Simulation summary

| formula | system | theory | remark | ΔE$_{r}$ (each adsorbed species calculated separately) [eV] |
|---|---|---|---|---|
| H elimination from adsorbed cyclo[C(CHCH$_{2}$)CHCHCHCH] to cyclo[C(CHCH)CHCHCHCH]* and H* on the NiSi(010) surface terminated by both Ni and Si (axes b < a < c) | - | optB88-vdW//rev-vdW-DF2 | not checked against measurements | 0.59 |
| dissociation of adsorbed N$_{2}$O into adsorbed N$_{2}$ and O on PF$_{3}$-precovered Ru(0001) (2.9 PF$_{3}$ per nm²) | A = 1.02 nm² | optB88-vdW//rev-vdW-DF2 | not checked against measurements | -3.00 |
| reaction Ni(EtCp)* + H* → Ni* + EtCpH* on Al-terminated NiAl(100) | EtCpH: 1-ethylcyclopentadiene | r²SCAN+rVV10//rev-vdW-DF2 | this method puts whole depositions too far uphill | 0.59 |
| the reaction CH2C(C)CH2* → CH2CC* + CH2* on Al-terminated Ni2Al3(10-11) | - | r²SCAN+rVV10//rev-vdW-DF2 | not checked against measurements | 0.34 |